When a neutral tin interstitial in ordered BaMg₂Sn₁.₅Ge₀.₅ (P-4m2) (relative to the pure elements, supercell of 30 atoms) is calculated with DFT-r2SCAN (remark: doubtful), the ΔE_f is 1.82 eV. We ran DFT-r2SCAN on a neutral aluminum monovacancy (14-fold site) in Rh₂NiAl₃ (P4/mmm) (relative to the pure elements, supercell of 24 atoms) and found that its ΔE_f is 2.57 eV. When a neutral Ge vacancy (next to 4 Pt) in Ti4Pt3NiGe4 (Amm2) (24-atom cell, from the pure elements) is calculated with DFT-r2SCAN, the ΔE_f is 3.71 eV. When a neutral interstitial hydrogen atom in c-Hf₃N₄ (N-rich environment, 28 atoms per supercell) is calculated with SCAN (remark: doubtful: it includes the strain energy of another functional's geometry), the ΔE_f is 2.40 eV. We ran DFT-r2SCAN on neutral antisite aluminum on the indium sublattice in InAl₂BN₄ (P-42m) (relative to the pure elements, supercell of 32 atoms) and found that its ΔE_f is -3.85 eV. When neutral antisite platinum on the germanium sublattice (3-fold site) in La₃Pt₂Pd₂Ge₄ (Immm) (relative to the pure elements, supercell of 33 atoms) is calculated with rev-vdW-DF2 (remark: doubtful: it includes the strain energy of another functional's geometry), the ΔE_f is 0.13 eV. We ran DFT-HSE06 on a neutral C vacancy (next to 6 Hf) in Hf5ZrC3N3 (Amm2) (24-atom cell, from the pure elements) (remark: doubtful: it includes the strain energy of another functional's geometry) and found that its ΔE_f is 1.98 eV. We ran DFT-HSE06 on a neutral oxygen interstitial in AcZnPO (R-3m) (relative to the pure elements, supercell of 32 atoms) (remark: doubtful: it includes the strain energy of another functional's geometry) and found that its ΔE_f is -1.76 eV. When a neutral interstitial boron atom in Hf₂AgCu (P4mm) (relative to the pure elements, supercell of 32 atoms) is calculated with DFT-r2SCAN, the ΔE_f is 0.52 eV. We ran DFT-HSE06 on neutral antisite yttrium on the scandium sublattice (site 3 of 5) in Y₃Sc₅N₈ (Pm) (relative to the pure elements, supercell of 32 atoms) (remark: doubtful: it includes the strain energy of another functional's geometry) and found that its ΔE_f is 0.52 eV. We ran DFT-r2SCAN on neutral antisite selenium on the indium sublattice in a sheet of InSb₂Se (relative to the pure elements, supercell of 36 atoms) and found that its ΔE_f is 1.84 eV. We ran DFT-HSE06 on a neutral O interstitial in TaAs2 (C2/m) (36-atom cell, As-rich) (remark: doubtful: it includes the strain energy of another functional's geometry) and found that its ΔE_f is -0.70 eV. When neutral antisite niobium on the titanium sublattice (site 2 of 3) in NbTi₅C₆ (P2/m) (relative to the pure elements, supercell of 24 atoms) is calculated with DFT-r2SCAN, the ΔE_f is 0.58 eV. We ran DFT-HSE06 on neutral antisite zinc on the niobium sublattice in Ti₄Nb₄Zn (I4/mmm) (relative to the pure elements, supercell of 27 atoms) (remark: doubtful: it includes the strain energy of another functional's geometry) and found that its ΔE_f is -0.24 eV. We ran PET-OMat-S (machine-learned potential) on a neutral sulfur monovacancy (site 6 of 7) in ordered NbSnS₃.₅Se₀.₅ (P3m1) (relative to the pure elements, supercell of 36 atoms) (remark: doubtful: it includes the strain energy of another functional's geometry) and found that its ΔE_f is 2.08 eV. When a neutral Se-on-S antisite (site 1 of 2) in Y8PtSe3S4 (R-3m) (64-atom cell, from the pure elements) is calculated with r²SCAN+SOC (remark: doubtful: it includes the strain energy of another functional's geometry), the ΔE_f is 0.30 eV. When neutral antisite silicon on the cobalt sublattice in CoPdSi₄ (R-3m) (relative to the pure elements, supercell of 24 atoms) is calculated with DFT-r2SCAN, the ΔE_f is 3.78 eV. We ran MACE-MPA-0 (machine-learned potential) on a neutral palladium monovacancy (site 2 of 4) in FePd₉Ag₂ (P4/mmm) (relative to the pure elements, supercell of 24 atoms) and found that its ΔE_f is 1.09 eV. When a neutral C vacancy in Ti4SiC2Sb (P-6m2) (32-atom cell, from the pure elements) is calculated with PET-OMat-S (machine-learned potential), the ΔE_f is 2.80 eV. When a neutral carbon monovacancy (site 2 of 5) in Zr₂Nb₂WC₅ (Cm) (relative to the pure elements, supercell of 30 atoms) is calculated with DFT-r2SCAN, the ΔE_f is 0.44 eV. When a neutral lanthanum monovacancy in LaScNi₄ (F-43m) (relative to the pure elements, supercell of 24 atoms) is calculated with DFT-HSE06 (remark: doubtful: it includes the strain energy of another functional's geometry), the ΔE_f is -0.21 eV. When a neutral manganese monovacancy (4-fold site) in cubic LaMn₇O₁₂ (relative to the pure elements, supercell of 40 atoms) is calculated with r²SCAN+rVV10 (remark: doubtful: it includes the strain energy of another functional's geometry), the ΔE_f is 4.50 eV. When neutral antisite magnesium on the silver sublattice in MgAgSn (F-43m) (relative to the pure elements, supercell of 24 atoms) is calculated with DFT-r2SCAN, the ΔE_f is 0.54 eV. We ran rVV10 on a neutral tellurium monovacancy (site 3 of 3) in ordered In₀.₆₂₅Ga₀.₃₇₅Te₀.₃₇₅Se₀.₆₂₅ (P1) (relative to the pure elements, supercell of 32 atoms) and found that its ΔE_f is 1.68 eV.